First-principles data

r2SCAN+rVV10 run on α-cristobalite SiO2(101) with 4.9 single silanols per nm², band of the Si-O stretch of OH bonded to Si (mixed with the bend of CH bonded to two C and Hf; the lower in wavenumber of 2 such; 2 modes per cell) at the reacting site after the step O-H* + HfCp(NMe2)3 → O-Hf(C5H5)(NMe2)2* + HNMe2, 1.6 nm² cell (remark: such values missed their lab check in r2SCAN+rVV10; the product may have lower forms) finished: lowest harmonic normal-mode frequency within the band = 906 cm^-1, highest harmonic normal-mode frequency within the band = 920 cm^-1, harmonic wavenumber ν̃ probed by a surface-normal electric field = 920 cm^-1, harmonic frequency ω as probed by a surface-parallel IR field = 907 cm^-1